Na₂TaNbO₆ (R3)
functional: DFT-r2SCAN
ΔH_f: -2.82 eV/atom

K₂PtF₄ (I4/mmm)
functional: SCAN
remark: doubtful: it includes the strain energy of another functional's geometry
ΔH_f: -2.10 eV/atom

NaP₂SbSe₆ (C2)
functional: DFT (LDA)
remark: doubtful: it includes the strain energy of another functional's geometry
ΔH_f: -0.30 eV/atom

RuCuAl (F-43m)
functional: PET-MAD-S 1.6 (machine-learned potential)
ΔH_f: 0.22 eV/atom

K2NiF4-type Ba₂RuO₄ (I4/mmm)
functional: SevenNet-l3i5 (machine-learned potential)
ΔH_f: -2.00 eV/atom

SnGeSi₃ (Cm)
functional: DFT (LDA)
remark: doubtful: it includes the strain energy of another functional's geometry
ΔH_f: 0.09 eV/atom

SnGe₂ (P6/mmm)
functional: DFT-PBEsol
ΔH_f: 0.19 eV/atom

InGaSeTe (Amm2)
functional: PW91
remark: doubtful: it includes the strain energy of another functional's geometry
ΔH_f: -0.43 eV/atom

2H-BaMnO3 (P63/mmc)
functional: DFT-PBEsol
remark: not the ground state
ΔH_f: -2.35 eV/atom

In2Al2As3P (P1)
functional: DFT-r2SCAN
ΔH_f: -0.51 eV/atom

Co₂Pt₃PdSi₃ (Amm2)
functional: DFT-PBEsol
ΔH_f: -0.50 eV/atom

HTaO₃ (R3̄c)
functional: DFT-PBEsol
ΔH_f: -2.10 eV/atom

Ag4CuAl5 (P-6m2)
functional: DFT-PBE
remark: doubtful: it includes the strain energy of another functional's geometry
ΔH_f: -0.05 eV/atom

BaCa₂Ti₃O₉ (Cmmm)
functional: revPBE
ΔH_f: -3.06 eV/atom

Ni₄GeSi₃ (P2₁/m)
functional: SevenNet-0 (machine-learned potential)
ΔH_f: -0.45 eV/atom

MnFe₂Ni₂ (P4/mmm)
functional: DFT-PBE
remark: doubtful
ΔH_f: -0.01 eV/atom

ZrTa2C3 (P-3m1)
functional: SevenNet-0 (machine-learned potential)
ΔH_f: -0.75 eV/atom

Ir₂PtNiSi₄ (Pm)
functional: DFT-PBEsol
ΔH_f: -0.72 eV/atom

2H-SiC, input structure: wurtzite (B4)
functional: vdW-DF-cx
remark: doubtful: it includes the strain energy of another functional's geometry
ΔH_f: -0.28 eV/atom
experiment: SiC (phase not stated): formation enthalpy -65.3 kJ/mol (298 K)

BiSbTe3, sheet
functional: MACE-MPA-0 (machine-learned potential)
ΔH_f: -0.21 eV/atom

Cu2FeInF7 (Imma)
functional: PBE+U
ΔH_f: -2.09 eV/atom

LiCaSb (P4/nmm)
functional: DFT-r2SCAN
ΔH_f: -1.08 eV/atom

LuBiGa₂O₆ (P3̄m1)
functional: SevenNet-l3i5 (machine-learned potential)
ΔH_f: -2.11 eV/atom

Ge₂ZrSiO₆ (Pmm2)
functional: DFT (LDA)
remark: doubtful: it includes the strain energy of another functional's geometry
ΔH_f: -2.41 eV/atom

AgIn (Pm3̄m)
functional: PBE+D3
remark: doubtful: it includes the strain energy of another functional's geometry
ΔH_f: 0.03 eV/atom

NbP (P6̄m2)
functional: DFT-PBEsol
ΔH_f: -1.09 eV/atom

Co₂PtAl₂ (I4/mmm)
functional: DFT-PBE
ΔH_f: -0.55 eV/atom

GeSc₄Te₇ (P3̄m1)
functional: PET-OMAD-S (machine-learned potential)
remark: doubtful: it includes the strain energy of another functional's geometry
ΔH_f: -0.99 eV/atom

WSSe, 2D form
functional: DFT-PBE
ΔH_f: -0.54 eV/atom

LaNiGa (P2₁/c)
functional: DFT-PBE
ΔH_f: -0.59 eV/atom

ZnO
functional: MACE-MPA-0+D3(BJ) (machine-learned potential)
ΔH_f: -1.57 eV/atom
experiment: formation enthalpy -350.5 kJ/mol (hexagonal, 298 K)

HfZrN₂ (C2/m)
functional: DFT-PBE
ΔH_f: -1.77 eV/atom